When wurtzite aluminum antimonide ((11-20)-plane biaxial strain: +1.2%) is calculated with DFT (PBE), the strain perpendicular to the (11-20) plane is -0.689 %. When ZrSiC2 (P63mc, no. 186) is calculated with DFT (PBE), the cell volume per atom is 13.4 Å3/atom. When anti-K2NiF4-type Ca4As2O (under uniaxial strain of +2% in the [001] direction, other dimensions fixed) is calculated with DFT (PBEsol), the theoretical smallest direct gap is 1.339 eV. When TiPt2NiSi4 (titanium platinum nickel silicide) (Pm, no. 6) is calculated with MACE-MPA-0 (machine-learned potential), the lowest Γ-point phonon frequency excluding acoustic modes (imaginary reported as negative) is 72.00 cm⁻¹. When In2Ga2P3Sb (Amm2) (-0.8% uniaxial strain along [100]) is calculated with DFT (LDA), the E_strained − E_unstrained is 0.475 meV per atom and the uniaxial normal stress (compression negative) is -0.786 GPa. We ran DFT (r2SCAN) on AlSc4N5 (aluminum scandium nitride) (R-3m, no. 166) ((0001)-plane biaxial strain: +2%) and found that its cell volume per atom is 11.1 Å3/atom. When InSb (indium(III) antimonide) (constrained to the GaSb lattice) is calculated with DFT (PBE), the compression modulus is 87 GPa. Experiment gives unstrained InSb (zincblende, F-43m) a bulk modulus of 47.4 GPa. We ran DFT (PBE) on zinc-blende aluminum nitride (uniaxially strained by -2% along [001]) and found that its lowest Γ-point phonon frequency excluding acoustic modes (imaginary reported as negative) is 633.5 cm⁻¹, its average high-frequency dielectric constant is 4.610, its orientationally averaged refractive index in the long-wavelength limit is 2.147 and its signed birefringence (n_ε − n_ω) is 0.006. Experiment gives unstrained AlN (P63mc) a refractive index of 2.11 (at 1550 nm, 300 K). Experiment gives unstrained AlN (zinc blende, F-43m) an electronic permittivity of 4.2. When L10 PdMn (P4/mmm, no. 123) is calculated with SCAN, the total magnetic moment per atom is 0.00 μ_B/atom. When Cs2RbCo2F9 (P63/mmc) is calculated with DFT (r2SCAN), the largest on-site spin moment is 3.190 μ_B. We ran DFT (PBE) on rutile GeO2 (P42/mnm) (-3% biaxial strain in the (001) plane) and found that its strain perpendicular to the (001) plane is 2.059 %. When ZnSnO3 (R32) is calculated with DFT (PBE), the hole conductivity effective mass (directional harmonic mean) is 1.753 m_e. We ran DFT (PBEsol) on LiFePO4 (LFP) (I-4, no. 82) and found that its density ρ is 3.138 g/cm^3, its mean nearest-neighbor separation is 1.675 Å, its unit-cell parameter a is 4.309 Å, its c lattice constant is 8.994 Å and its smallest separation between any iron atom and another atom is 1.970 Å. Measurements on LiFePO4 (olivine, Pnma) find a density of 3.6 g/cm³ (theoretical density). When CuAu-ordered Ga2PAs ((100)-plane biaxial strain: +1%) is calculated with HSE06@PBE, the theoretical smallest direct gap is 1.384 eV. When GaP0.5As0.5 (alloy, F-43m) is measured, the smallest direct gap is 2.04 eV (polycrystal, 1e+17 carriers per cm³, 300 K, electroreflectance). We ran SevenNet-0 (machine-learned potential) on RuPtGeSi (Pmn21) and found that its polycrystalline shear modulus in the Voigt-Reuss-Hill approximation is 34.11 GPa, its modulus of elasticity (Hill average) is 94.59 GPa, its Hill-averaged Poisson ratio is 0.387, its isotropic aggregate V_P is 4.123 km/s, its isotropic aggregate V_S is 1.774 km/s and its θ_D^el is 240.9 K. When InGaS2 (indium gallium sulfide) (P4/mmm, no. 123) is calculated with PW91, the lowest Γ-point phonon frequency excluding acoustic modes (imaginary reported as negative) is 54.12 cm⁻¹.